Simulation summary

Task: estimate the r²SCAN result for Ca3MnC in Pmmm, No. 47.
Answer: bulk modulus 30 GPa

Q: What does r²SCAN give for K2MnH4 in Pnma, No. 62?
A: The bulk modulus is 16 GPa.

Q: What does r²SCAN give for NbV2Ga in Fm-3m?
A: The bulk modulus is 146 GPa.

Task: estimate the r2SCAN+rVV10 result for KSiC11NF6 in Pm, No. 6.
Answer: bulk modulus 105 GPa

Task: estimate the r²SCAN result for LuPtAu in P-62m.
Answer: bulk modulus 133 GPa

Q: What does r2SCAN+U give for Ni6FeO7 in R-3?
A: The bulk modulus is 207 GPa.

Task: estimate the r²SCAN result for YCrC2 in P63/mmc.
Answer: bulk modulus 158 GPa

Task: estimate the r²SCAN result for Ca3MnN3 in Cmcm, No. 63.
Answer: bulk modulus 95 GPa

Q: What does r²SCAN give for LuFe3 in R-3m, No. 166?
A: The bulk modulus is 122 GPa.

Task: estimate the r²SCAN result for CoRu34O2 in P-3m1.
Answer: bulk modulus 334 GPa

Q: What does r²SCAN give for SrFeF5 in C2/c, No. 15?
A: The bulk modulus is 68 GPa.

Task: estimate the r²SCAN result for VRhGe in Pnma, No. 62.
Answer: bulk modulus 168 GPa

Q: What does r²SCAN give for ZnAl2SnAs4 in I-42m, No. 121?
A: The bulk modulus is 69 GPa.

Task: estimate the r²SCAN result for KNa2Sc2TiSe6 in P31m, No. 157.
Answer: bulk modulus 47 GPa

Task: estimate the r2SCAN+U result for AgMn3F8 in P-1.
Answer: bulk modulus 85 GPa

Q: What does r²SCAN give for NbMn2AlC2 in P63/mmc?
A: The bulk modulus is 183 GPa.